Simulation summary

According to r2SCAN, the (100) surface of ordered Mg0.3Zn0.7F2 in P2/m has a surface energy of 0.71 J/m^2.
According to r2SCAN+rVV10, ordered CsI0.25Cl0.75 in P4/mmm has an EST (hole) of 0.52 eV, an energy of the self-trapped hole level above the valence band maximum of 1.60 eV and an activation energy for hole hopping of 0.10 eV.
At the r2SCAN+rVV10 level, CsTlBaPt2Ir4B7N7Te12 in P3 shows a mean atomic volume of 22.9 Å^3/atom.
At the r2SCAN level, ordered Hg0.5Cd0.25Zn0.25S in Pmm2 shows a theoretical smallest direct gap of 0.65 eV.